## ordered Mg₀.₂Cd₀.₄Zn₀.₄Te (No. 44)
r2SCAN results
lowest zone-center optical phonon frequency (negative if imaginary): 31.33 cm⁻¹
mean phonon thermal conductivity κ_ph at a temperature of 300 K: 5.070 W/m-K
Tr(κ_L)/3 at 300 K with zero isotopic mass variance: 5.190 W/m-K

## Li₂LaBiSe₄ (No. 10)
SOGGA results
calculated band gap: 1.34 eV

## ordered Pb₂HgS₁.₅Se₁.₅ (No. 12)
rVV10 results
density of states within about 0.4 eV of the Fermi energy: 0.159 states/eV per atom

## Ba₂Ni₂In (No. 166)
r2SCAN results
remark: without LO-TO splitting
highest Γ-point phonon frequency: 210 cm⁻¹

## AuSiAs (R3m)
MS2 results
calculated lowest direct band-gap energy E_dir: 1.241 eV

## KAl₂NbO₆ (No. 12)
MACE-MPA-0 (machine-learned potential) results
average volume per atom: 12.2 Å^3/atom

## LiTaN2 (I-42d), on the lattice of LiVN2
HSE06 results
calculated band gap: 3.05 eV

## zirconium germanate (No. 88), -0.75% (001) biaxial strain
HSE06 results
lowest zone-center optical phonon frequency (negative if imaginary): 169.9 cm⁻¹

## ordered Cd₀.₂₅Zn₀.₇₅S₀.₇₅Te₀.₂₅ (No. 156)
HSE06 results
unit-cell edge length a: 4.045 angstrom
lattice parameter c: 13.28 angstrom
ρ: 4.699 g/cm³
⟨d_NN⟩: 2.416 angstrom
shortest S–X distance (X in the first shell): 2.331 angstrom
maximum first-shell S–neighbour separation r_max: 2.547 angstrom

## HfTi₂Te₆ (No. 162)
MS-B86bl results
density of states within about 0.2 eV of the Fermi energy: 0.409 states/eV per atom

## NiCu₃ (No. 221), using the NiPt₃ cell parameters
MACE-MPA-0 (machine-learned potential) results
lowest zone-center optical phonon frequency (negative if imaginary): 100.5 cm⁻¹

## diiron silicide (No. 164)
CHGNet 0.3.0 (machine-learned potential) results
lowest zone-center optical phonon frequency (negative if imaginary): 60.37 cm⁻¹

## Ga₃NAs₂ (No. 156), +2.4% (101̄0) biaxial strain
MACE-MPA-0 (machine-learned potential) results
remark: without LO-TO splitting
highest Γ-point phonon frequency: 493 cm⁻¹

## zirconium(IV) nitride (No. 62)
PET-MAD-S 1.6+D3(BJ) (machine-learned potential) results
enthalpy of formation: -1.92 eV per atom

## BaCuInSn (No. 160)
r2SCAN results
ρ: 6.250 g/cm³
⟨d_NN⟩: 2.892 angstrom
unit-cell edge length a: 4.517 angstrom
lattice parameter c: 19.59 angstrom
⟨d_NN⟩ (Cu site, 6-fold coordination): 2.737 angstrom

## tiemannite (mercury selenide)
TM results
calculated band gap: 0.00 eV
experiment: band gap 0.0 eV (zero-gap material)